Simulation summary

Crystal & Space group & Theory & Result \\
\hline
Ba$_{6}$AsP$_{2}$ & C2/m & r2SCAN+rVV10 & shear modulus 7.1 GPa; Young's modulus 18.1 GPa; Poisson ratio 0.28; density 3.61 g/cm³; hydrostatic bulk modulus 12.4 GPa; universal anisotropy index 2.2 \\
SrTl$_{2}$CsCl$_{5}$ & Immm & hybrid DFT (HSE06) & calculated least direct gap 5.09 eV; calculated band gap with spin-orbit coupling 4.71 eV; calculated least direct gap with spin-orbit coupling 4.71 eV \\
ZrNb3In2C2 & P3m1 & DFT (r2SCAN) & interband ε2 (3 eV) 18; interband ε2 (5 eV) 14 \\
SnGa$_{3}$Ag$_{4}$La$_{2}$ & P$\bar{4}$m2 & DFT (r2SCAN) & states at the Fermi level per eV per atom of its element (La 5d) 0.94; states at the Fermi level per eV per atom of its element (La 4f) 0.11; states at the Fermi level per eV per atom of its element (Ag 4d) 0.085; states at the Fermi level per eV per atom of its element (Ga 4s) 0.054; states at the Fermi level per eV per atom of its element (Ga 4p) 0.58; states at the Fermi level per eV per atom of its element (Sn 5s) 0.049 \\
Be$_{2}$CsSbCl$_{8}$ & R$\bar{3}$ & r2SCAN shifted to the HSE06 gap with spin–orbit coupling & refractive index at 589 nm (across c) 1.98; refractive index at 589 nm (along c) 2.00 \\
AuAgF & P3m1 & DFT (r2SCAN) & plasma frequency 4.65 eV; rms Fermi velocity 10.1 ×10⁵ m/s; resistivity times mean free path 23.8 ×10⁻¹⁶ Ω m²; lowest plasma frequency 2.27 eV; highest plasma frequency 5.47 eV; resistivity times mean free path along best axis 17.3 ×10⁻¹⁶ Ω m² \\
CsYGe2Cl8 & P-1 & r2SCAN+rVV10 & energy above hull 65 meV/atom; cohesive energy 3.73 eV/atom; density 2.94 g/cm³ \\
PaNdN$_{2}$Se & I4mm & r2SCAN shifted to the HSE06 gap & refractive index at long wavelengths 2.86; electronic permittivity 8.18; refractive index at 589 nm 3.14; birefringence at long wavelengths 0.221; birefringence at 589 nm 0.290; onset of direct absorption at 1 per μm 2.63 eV \\